## amorphous Si4O5N2, reaction Si-O + HBr → Si-Br + H-O of one molecule with one Si-O bond, at one 1.61 Å bond picked as typical, with the attacked Si bonded to 3 O and 1 N, and the leaving O to 2 Si at an angle of 149° to the bond
PBE0-D3(BJ) on r²SCAN+rVV10 geometries results
remark: the same calculation in r2SCAN+rVV10 missed its lab check on reaction energies; a learned potential made the glass; the attacked bond doesn't fully break
reaction energy (from the free gas and the empty glass, negative if favourable): 1.83 eV

## the reaction Mo(OH)Cl4* → MoCl4* + OH* on Si-terminated Mo5Si3(110)
optB88-vdW//rev-vdW-DF2 results
remark: this method puts whole depositions too far uphill; a bond is so stretched that an adsorbate may be little more than its pieces
reaction energy (each species adsorbed separately): -0.48 eV

## HCHO* → CH2* + O* on Ru(0001) already carrying 2.0 × 10¹⁴ CH2CHCHCH2/cm², 1.02 nm² of surface per periodic cell
r²SCAN+rVV10//rev-vdW-DF2 results
remark: not checked against measurements
reaction energy (each species adsorbed separately): -0.99 eV

## cyclo[CCH2CH2CHCCH2CHCH]* + O* → cyclo[CCH2CHCHCCH2CHCH]* + OH* on Rh(100)
r²SCAN+rVV10//rev-vdW-DF2 results
remark: not checked against measurements
reaction energy (each species adsorbed separately): -0.23 eV

## Ta(110) with 3.3 F per nm² on its terrace, etch step *TaOF + *F → TaOF2(g) (the Ta is an adatom, and takes F from the terrace), 1.23 nm² cell
RPBE//r²SCAN+rVV10 results
remark: not checked against measurements
reaction energy (to the adsorbed product in its lowest form found): 0.17 eV

## Zr2Al2O7 in the amorphous state, reaction Zr-O + HCl → Zr-Cl + H-O of one molecule with one Zr-O bond, single typical site, bond length 2.18 Å, first shell of target Zr: 7 O, of leaving O: 1 Al and 3 Zr, angles to the bond at O: 99°, 99°, 131°
r²SCAN on r²SCAN+rVV10 geometries results
remark: the same calculation in r2SCAN+rVV10 missed its lab check on reaction energies; a learned potential made the glass; other bonds change too; the search is unsure in glasses with a metal; the molecule falls apart with no barrier; the attacked bond doesn't fully break; includes a lasting rearrangement of the glass
reaction energy (from the free gas and the empty glass, negative if favourable): 2.42 eV

## surface reaction Al(N(CH3)2)3F(ads) → Al(N(CH3)2)3(ads) + F(ads) on RuAl(110) with mixed Al/Ru termination
r²SCAN+rVV10//rev-vdW-DF2 results
remark: this method puts whole depositions too far uphill; the slab's lower magnetic state isn't used
reaction energy (each species adsorbed separately): 0.44 eV

## *CHCHCC(O)CH2CH2CC + *O → *CCHCC(O)CH2CH2CC + *OH on Ir(100)
rev-vdW-DF2 results
remark: not checked against measurements
reaction energy (each species adsorbed separately): 0.33 eV

## Si(110), with one F on each top Si atom, etch step F(g) → F (on its neighbour Si), with the surface's Si-Si parted (the first reaction of F• near the Si-Si chain bond of (*Si)(*SiF)2SiF), 1.25 nm² cell
rev-vdW-DF2//r²SCAN+rVV10 results
remark: not checked against measurements
reaction energy (from the separated reactants to the product): -3.67 eV

## the reaction Hf(N(CH3)2)4(NH)* → Hf(N(CH3)2)3(NH)* + N(CH3)2* on Hf/N-terminated HfN(100)
RPBE//rev-vdW-DF2 results
remark: this method puts whole depositions too far uphill
reaction energy (each species adsorbed separately): -0.87 eV

## bare GaSb(110), etch step (*Sb)2(*SbH)GaCl → the surface without it + GaCl(g) (GaCl leaving; once the site has reacted with 1 HCl), 1.58 nm² cell
rev-vdW-DF2//r²SCAN+rVV10 results
remark: not checked against measurements; it's only for a move to another site
reaction energy (to the adsorbed products, before desorption): 0.70 eV

## Si52N56H16 supercell representing Si-rich amorphous SiN:H with 13 at% H, reaction Si-H + HBr → Si-Br + H2 of one molecule with one Si-H bond, at one 1.5 Å bond picked for a low transition state and for a low product, with the attacked Si bonded to 1 H, 2 N and 1 Si, and the leaving H to 1 Si
r²SCAN+rVV10 results
remark: this method missed its lab check on reaction energies; the glass is a bond-switching model
reaction energy (from the free gas and the empty glass, with the by-product removed to the gas, negative if favourable): -1.38 eV

## CH2OH(ads) → CH2(ads) + OH(ads) on mixed-terminated (Co/Si) CoSi2(110)
optB88-vdW//rev-vdW-DF2 results
remark: not checked against measurements
reaction energy (each species adsorbed separately): -1.45 eV

## uncovered Pt(111) surface, reaction OMe* → H2C=O* + H* (ligand's decomposition on a metal; following MeOH → OMe* + H), cell cross-section 1.07 nm² parallel to the surface
r²SCAN+rVV10 results
remark: not checked against measurements; its electronic state is in doubt
reaction energy: -0.08 eV
reaction energy (to the product, at the best site found): -0.41 eV

## α-cristobalite SiO2(101) with a surface NH2 density of 4.9 nm⁻², etch step (*O)SiF3 + HCl(g) → *OH + SiClF3(g) (HCl breaking the last Si-O back bond; once the site has reacted with 2 HF), computational cell spanning 1.63 nm² in the surface plane
rev-vdW-DF2//r²SCAN+rVV10 results
remark: not checked against measurements; the surface is metastable, as it has a lower form
reaction energy (from the separated reactants to the separated products): 0.62 eV
reaction energy (from the separated reactants to the separated products, at the best site found): 0.41 eV
reaction energy (from the separated reactants to the adsorbed products, before desorption): 0.23 eV

## SiBCN (amorphous, 8 at% H, model formula Si28B24N54C8H10), reaction B-C + CH3OH → B-OCH3 + H-C of one molecule with one B-C bond, on average for 3 bonds taken as representative
r²SCAN+rVV10 results
remark: this method missed its lab check on reaction energies; the glass is a bond-switching model; this glass's gap and easiest reactions may be those of defects; many such bonds gave no path
reaction energy (from the free gas and the empty glass, negative if favourable): 0.64 eV

## reaction Cu(Me-amd)* → Cu(CH3NC(CH2)NCH3)* + H* on Al/Cu-terminated θ-CuAl2(101), Me-amd: N,N'-dimethylacetamidinate
optB88-vdW//rev-vdW-DF2 results
remark: this method puts whole depositions too far uphill
reaction energy (each species adsorbed separately): 0.63 eV

## decomposition of surface-bound CCO to surface-bound C2 and O on Mo(321) already carrying 18.9 O adatoms per nm², 1.11 nm² of surface per periodic cell
optB88-vdW//rev-vdW-DF2 results
remark: not checked against measurements; the surface itself rearranges; the layer rearranges into a lower form than its reference; an adsorbed state may be short-lived; the layer rearranges into a higher form than its reference, and a lower one may exist; the layer has a lower arrangement that the search missed; may include a further rebuilding of the surface
reaction energy (each species adsorbed separately): 0.83 eV

## the reaction SiH3Cl* → SiH3* + Cl* on Si-terminated Mo3Si(110) precovered with 17.7 F per nm², 1.35 nm² cell
r²SCAN+rVV10//rev-vdW-DF2 results
remark: not checked against measurements; the surface itself rearranges; the layer rearranges into a higher form than its reference, and a lower one may exist
reaction energy (each species adsorbed separately): 2.56 eV

## Si2N2O in the amorphous state, reaction Si-N + CH3OH → Si-OCH3 + H-N of one molecule with one Si-N bond, one site selected as typical, initial bond length 1.69 Å, attacked Si linked to 1 O and 3 N, leaving-group N to 3 Si at 90° and 156° to the bond being broken
r²SCAN on r²SCAN+rVV10 geometries results
remark: the same calculation in r2SCAN+rVV10 missed its lab check on reaction energies; a learned potential made the glass; other bonds change too; the attacked bond doesn't fully break
reaction energy (from the free gas and the empty glass, negative if favourable): 3.15 eV

## F-terminated m-HfO2(-111) (18.3 F nm⁻²), ligand transfer F* + SiBr4 → Br* + SiFBr3, which hands Br to a top Hf atom (originally bonded to 5 F and 3 O), simulation cell with a 1.31 nm² cross-section parallel to the surface
rev-vdW-DF2//r²SCAN+rVV10 results
remark: not checked against measurements; the product has a lower form; the starting site has a lower form; the surface is metastable, as it has a lower form
reaction energy (from the separated reactants to the separated products): 1.14 eV
desorption energy of the gaseous product: 0.71 eV